First-principles data

Within r2SCAN+rVV10, a (100)-oriented HgNa2Se4Si surface [I-42m, no. 121] is found to have a surface energy γ of 0.32 J/m2.
Mg8Sb15Sn8Te [C2, no. 5] was studied in HSEsol, where its calculated energy gap equals 0.00 eV.
Ag2GeMgSe4 [I-4, no. 82] was studied in r2SCAN, where its high-frequency dielectric constant ε_∞ equals 7.15.
a (11-23)-oriented Co2O6Sr3 surface [R-3c, no. 167] was studied in r2SCAN, where its WF equals 4.26 eV.